DFT results

Sr$_{3}$Ag$_{13}$In$_{2}$ in No. 65
functional: DFT-r2SCAN
density: 7.81 g/cm³
energy above competing phases: 27 meV/atom
cohesive energy: 2.84 eV/atom
states at Fermi level: 0.37 per eV per atom

Mg(OH)$_{2}$·H$_{2}$O in No. 9
functional: r²SCAN+D3
density: 2.34 g/cm³